Computed values

1. Mg2Ru5B4 [Pbam]: DFT-PBEsol T_c (μ* = 0.10) 0.00 K, T_c (μ* = 0.16) 0.00 K